Calculated properties

formula, space group, functional, remark, energy of mixing from Mg2Si and Sr2Si in the Fm-3m structure [meV/atom]
cubic MgSrSi, F-43m, DFT-HSE06, doubtful: it includes the strain energy of another functional's geometry, 1.340